Calculated properties

Within DFT (r2SCAN), WC-type zirconium monotelluride(11-20) surface is found to have an electron work function of 3.65 eV. Within DFT (r2SCAN), pyrochlore yttrium ruthenate(110) surface is found to have an electron work function of 4.29 eV. CoGaGe(100) surface [P21/m, No. 11] (nonmagnetic calculation) was studied in DFT (r2SCAN), where its electron work function equals 4.63 eV. YPt5(30-31) surface [P6/mmm, No. 191] was studied in DFT (r2SCAN), where its electron work function equals 4.75 eV. RuIr7(110) surface [Fm-3m, No. 225] was studied in DFT (r2SCAN), where its electron work function equals 5.06 eV. The (21-31) surface of CsMo6Te7 [R-3] was studied in RPBE, where its electron work function equals 4.31 eV. The (101) surface of TaPd12In3 [I4/mmm] was studied in DFT (r2SCAN), where its electron work function equals 4.43 eV. Sc5GeS5(101) surface [C2/m, No. 12] was studied in DFT (r2SCAN), where its electron work function equals 3.76 eV. Within DFT (PBEsol), V3GeN(130) surface [Cmcm, No. 63] is found to have an electron work function of 4.28 eV. Ca7TiIr16O48(001) surface [C2/m, No. 12] was studied in DFT (r2SCAN), where its electron work function equals 5.84 eV. The (11-20) surface of BaCu2Al3 [P6/mmm] was studied in r2SCAN+rVV10, where its electron work function equals 3.68 eV. The (01-18) surface of MnNi4Ga3 [R-3m] was studied in DFT (r2SCAN), where its electron work function equals 4.75 eV. Within DFT (PBEsol), Ni2TiSn(110) surface [Fm-3m, No. 225] (nonmagnetic calculation) is found to have an electron work function of 4.45 eV. Within DFT (r2SCAN), the (112) surface of Pt3Ge [I4/mcm] is found to have an electron work function of 5.09 eV. Within DFT (r2SCAN), the (113) surface of AgAu5Al [P4/mmm] is found to have an electron work function of 4.82 eV. Within DFT (r2SCAN), half-Heusler YNiBi(100) surface [F-43m, No. 216] (nonmagnetic calculation) is found to have an electron work function of 3.41 eV.